First-principles data

rMS-RPBEl gives AuAlSe₂O₈ (space group C2/m) (remark: doubtful) an orientationally averaged effective hole mass (harmonic average) of 6.647 m_0.

PBEsol predicts that FeAlGe (space group P4/nmm) (strained +4.5% in shear between [110] and [001]) has a lowest optical phonon frequency at Γ (imaginary shown as negative) of 151.7 cm-1.

PET-OMat-S (machine-learned potential) gives NbNiPd (space group I4mm) a volume of 14.8 Å3/atom.

r2SCAN gives GeInF₅ (space group C2/c) (lattice fixed to that of GeBiF₅) (remark: without LO-TO splitting) a top zone-centre optical mode of 509 cm-1.